Simulation summary

near-interface V_O, amorphous HfO₂ on 1L WSe₂, 5.0 Å from interface 2 in a-HfO₂, coordinated by 3 Hf | r²SCAN+rVV10 (remark: one site in one model; one charge is only metastable; the defect moves or rebonds away from this site; a lower structure may be missing; the same calculation in HSE06 missed its lab check) | CTL (+2/+1) referenced to the VBM of single-layer WSe₂: 1.86 eV | CTL (+2/0) referenced to the VBM of single-layer WSe₂: 1.67 eV